{"compound": "Cd7Si8As5P12", "space_group": "P1", "system": "no spin", "method": "r2SCANh", "density [g/cm³]": 4.20}
{"compound": "Fe3In3Si2", "space_group": "P-1", "method": "DFT (r2SCAN)", "density [g/cm³]": 7.22, "energy above competing phases [meV/atom]": 330, "cohesive energy [eV/atom]": 3.64, "states at Fermi level [per eV per atom]": 0.29}
{"compound": "KNaGeO3", "space_group": "Pna21", "method": "DFT (r2SCAN)", "density [g/cm³]": 3.47, "energy above competing phases [meV/atom]": 0, "cohesive energy [eV/atom]": 4.33}
{"compound": "rock-salt HfN", "space_group": "Fm-3m", "method": "DFT (LDA)", "density [g/cm³]": 14.34, "energy above competing phases [meV/atom]": 16, "states at Fermi level [per eV per atom]": 0.29, "observed": "density = 13.7 g/cm³"}
{"compound": "Sr5SnNb36O96", "space_group": "Pm", "method": "DFT (r2SCAN)", "density [g/cm³]": 5.01, "energy above competing phases [meV/atom]": 14, "cohesive energy [eV/atom]": 6.68}
{"compound": "ordered Ca4Hg0.5Zn0.5Fe3Si8O24", "space_group": "C2", "method": "r2SCAN+U", "density [g/cm³]": 3.88, "energy above competing phases [meV/atom]": 35}
{"compound": "Sc4Hf3O12", "space_group": "P-1", "method": "DFT (r2SCAN)", "density [g/cm³]": 6.83, "energy above competing phases [meV/atom]": 15, "cohesive energy [eV/atom]": 7.46}
{"compound": "RhPtBeZn", "space_group": "F-43m", "method": "DFT (r2SCAN)", "density [g/cm³]": 12.47, "energy above competing phases [meV/atom]": 93, "cohesive energy [eV/atom]": 4.70, "states at Fermi level [per eV per atom]": 0.25}
{"compound": "rhodarsenide (Rh2As)", "method": "DFT (r2SCAN)", "density [g/cm³]": 10.83, "energy above competing phases [meV/atom]": 109, "cohesive energy [eV/atom]": 5.00, "states at Fermi level [per eV per atom]": 0.67}
{"compound": "Ni5ZrO4(BO3)2", "space_group": "Pmc21", "method": "r2SCAN+U+rVV10", "density [g/cm³]": 5.32, "energy above competing phases [meV/atom]": 58}
{"compound": "Hf2Zn3Al", "space_group": "R-3m", "method": "DFT (r2SCAN)", "density [g/cm³]": 9.84, "energy above competing phases [meV/atom]": 3, "cohesive energy [eV/atom]": 3.81, "states at Fermi level [per eV per atom]": 0.51}
{"compound": "Ti4N", "space_group": "Pmna", "method": "DFT (r2SCAN)", "density [g/cm³]": 4.69, "energy above competing phases [meV/atom]": 25, "cohesive energy [eV/atom]": 5.55, "states at Fermi level [per eV per atom]": 0.59}